First-principles data

r²SCAN with a full core hole predicts that an O atom (neighbours Ga at 1.87 Å (which has 4 O), In at 2.15 Å (5 O), In at 2.19 Å (5 O); 2.86 Å from the defect) at an O vacancy (charge 0; the missing O was bonded to 3 In; nearest metals In at 1.8 Å, In at 2.3 Å, In at 2.3 Å, Ga at 3.6 Å and Zn at 3.6 Å) in a-InGaZnO4 (low density, 5.53 g/cc) (1 eV broadening, energies calibrated against the measured ZnO peak) (remark: not checked against measurements; a learned potential made the glass) has a peak cross-section of the O K-edge absorption (1st of 3 peaks) of 0.90 Mb, a peak cross-section of the O K-edge absorption (2nd of 3 peaks) of 0.66 Mb and a peak cross-section of the O K-edge absorption (3rd of 3 peaks) of 0.68 Mb.

r²SCAN with half a core hole gives an O atom (neighbours Zn at 1.98 Å (which has 4 O), In at 2.07 Å (4 O), Zn at 2.09 Å (4 O), Zn at 2.13 Å (4 O); 2.54 Å from the defect) at an O vacancy (charge +2; the missing O was bonded to 2 In and 2 Zn; nearest metals In at 2.5 Å, Zn at 2.6 Å, Zn at 2.6 Å, Zn at 2.6 Å and In at 2.7 Å) in amorphous indium gallium zinc oxide with an atomic ratio of In:Ga:Zn = 5:1:6 (1 eV broadening, energies calibrated against the measured ZnO peak) (remark: not checked against measurements; a learned potential made the glass) a peak cross-section of the O K-edge absorption (1st of 3 peaks) of 1.08 Mb, a peak cross-section of the O K-edge absorption (2nd of 3 peaks) of 0.77 Mb and a peak cross-section of the O K-edge absorption (3rd of 3 peaks) of 0.63 Mb.

LAK with a full core hole on r²SCAN geometries predicts that an O atom (neighbours Zn at 1.83 Å (which has 4 O), Zn at 1.91 Å (4 O), Zn at 1.92 Å (4 O)) in amorphous indium gallium zinc oxide with an atomic ratio of In:Ga:Zn = 1:1:2 (quenched structure 1, no defects, broadening of 1 eV, energy axis shifted so the ZnO peak matches experiment) (remark: not checked against measurements; a learned potential made the glass) has a peak cross-section of the O K-edge absorption (1st of 4 peaks) of 0.78 Mb, a peak cross-section of the O K-edge absorption (2nd of 4 peaks) of 0.89 Mb, a peak cross-section of the O K-edge absorption (3rd of 4 peaks) of 0.72 Mb and a peak cross-section of the O K-edge absorption (4th of 4 peaks) of 0.47 Mb.

r²SCAN with half a core hole gives an O atom (neighbours Zn at 1.93 Å (which has 4 O), In at 2.09 Å (4 O), In at 2.29 Å (5 O), Zn at 2.42 Å (5 O); 2.71 Å from the defect) at an O vacancy (charge +2; the missing O was bonded to 2 In and 1 Ga; nearest metals In at 2.2 Å, Ga at 2.7 Å, Zn at 2.7 Å, In at 2.7 Å and Zn at 3.0 Å) in amorphous indium gallium zinc oxide with an atomic ratio of In:Ga:Zn = 2:1:1 (1 eV broadening, energies calibrated against the measured ZnO peak) (remark: not checked against measurements; a learned potential made the glass) a peak cross-section of the O K-edge absorption (1st of 5 peaks) of 1.03 Mb, a peak cross-section of the O K-edge absorption (2nd of 5 peaks) of 0.91 Mb, a peak cross-section of the O K-edge absorption (3rd of 5 peaks) of 0.71 Mb, a peak cross-section of the O K-edge absorption (4th of 5 peaks) of 0.61 Mb and a peak cross-section of the O K-edge absorption (5th of 5 peaks) of 0.53 Mb.

r²SCAN with half a core hole predicts that an O atom (neighbours In at 2.05 Å (which has 5 O), In at 2.11 Å (5 O), In at 2.14 Å (4 O); 3.02 Å from the defect) at an O vacancy (charge 0; the missing O was bonded to 1 In and 2 Ga; nearest metals In at 1.6 Å, Ga at 1.7 Å, Ga at 2.9 Å, In at 3.1 Å and Zn at 3.4 Å) in amorphous indium gallium zinc oxide with an atomic ratio of In:Ga:Zn = 1:2:1 (1 eV broadening, energies calibrated against the measured ZnO peak) (remark: not checked against measurements; a learned potential made the glass; includes a lasting rearrangement of the glass) has a peak cross-section of the O K-edge absorption (1st of 2 peaks) of 1.07 Mb and a peak cross-section of the O K-edge absorption (2nd of 2 peaks) of 0.85 Mb.